{"compound": "monoclinic HfO2", "system": "Ni-on-Hf substitution (Ni_{Hf}), spin-polarized, total moment 2 μB at charge state -2 and 1 μB at charge state -3", "method": "DD-r²SCAN", "remark": "from an extrapolated curve; such values missed their lab check", "relaxation energy (charge -3, from the geometry of charge -2) [eV]": 1.53}
{"compound": "beta-Si3N4", "system": "P-on-N substitution (P_{N}), at the N site with 3 Si neighbors (average distance 1.73 Å), spin moment 0 μB in the +2 charge state and 1 μB in the +1 charge state", "method": "DFT-HSE06", "remark": "one charge is never the lowest (negative U); such values missed their lab check", "relaxation energy (charge +2, from the geometry of charge +1) [eV]": 1.66, "Huang Rhys factor (charge +2, from the geometry of charge +1)": 25, "effective phonon energy (charge +2, along the +2/+1 configuration coordinate) [meV]": 63, "relaxation energy (charge +1, from the geometry of charge +2) [eV]": 2.02, "Huang Rhys factor (charge +1, from the geometry of charge +2)": 66, "effective phonon energy (charge +1, along the +2/+1 configuration coordinate) [meV]": 28}